DFT results

[r²SCAN] Bi3Se4 (#166), 2D sheet, 1-layer (remark: doubtful: it includes the strain energy of another functional's geometry): formation energy = -0.32 eV per atom